Simulation summary

## SH on Se's site in free-standing monolayer 2H-WSe2
r2SCAN+rVV10 results
thermodynamically stable charge state with the Fermi level at mid-gap: 1 e

## Y adsorbed on free-standing single-layer 2H-MoS2
hybrid DFT (HSE06) results
remark: a further charge may be stable
thermodynamically stable charge state with the Fermi level at mid-gap: 1 e
highest accessible stable charge state q: 2 e
lowest accessible stable charge state q: 0.00 e

## Cr on W's site beside an adatom of H in free-standing monolayer 2H-WS2
dielectric-dependent range-separated hybrid r2SCAN results
thermodynamically stable charge state with the Fermi level at mid-gap: 0.00 e
highest accessible stable charge state q: 1 e
lowest accessible stable charge state q: -1 e

## interstitial B inside the layer in free-standing monolayer 2H-MoTe2
r2SCAN+rVV10 results
thermodynamically stable charge state with the Fermi level at mid-gap: 0.00 e